(0001) surface of ruthenium with every fcc hollow occupied by one hydrogen atom, intact adsorbed PH3, coverage = 0.99/nm2 | r2SCAN on r2SCAN+rVV10 geometries | post-adsorption work function φ 4.18 eV